Compound, Symmetry, Functional, ΔHf [eV/atom]
Pb4SnS3Se2, I4/mmm, N12, -0.42